At the HSE06 level, a complex of Hf replacing Y and Hf replacing Y in bixbyite yttrium(III) oxide (charge -1, spin 1/2, on the Y site with 6 O at a mean 2.28 Å and the Y site with 6 O at a mean 2.28 Å, about C1 symmetry, nucleus: Y with 6 O at 2.28 to 2.36 Å, 3.84 Å from the atom with the most spin) (remark: hardly checked against measurements for such a metal; the orbital term is left out, and may be large; the isotropic part lacks core polarization) shows an isotropic hyperfine constant a of yttrium-89 of -28.3 MHz and an anisotropic ⁸⁹Y hyperfine parameter b (A∥ = a + 2b) of -1.64 MHz. At the HSE06 level, Y replacing Zr in baddeleyite (zirconium oxide) (charge 0, spin 1/2, about C1 symmetry, nucleus: Y with 7 O at 2.17 to 2.37 Å, part of the defect, 2.37 Å from the atom with the most spin) (remark: a lower, rearranged state exists; the isotropic part lacks core polarization) shows an isotropic hyperfine constant a of yttrium-89 of 3.31 MHz and an anisotropic ⁸⁹Y hyperfine parameter b (A∥ = a + 2b) of 0.12 MHz. According to PBEsol on HSE06 geometries, a complex of La replacing Hf and Y replacing Hf in hafnon (hafnium orthosilicate) (charge 0, spin 1, about C1 symmetry, nucleus: Y with 8 O at 2.19 to 2.60 Å, part of the defect, 5.77 Å from the atom with the most spin) (remark: the defect's images may have set the spin's place; the isotropic part lacks core polarization) has an isotropic hyperfine constant a of yttrium-89 of 1.91 MHz and an anisotropic ⁸⁹Y hyperfine parameter b (A∥ = a + 2b) of -0.98 MHz.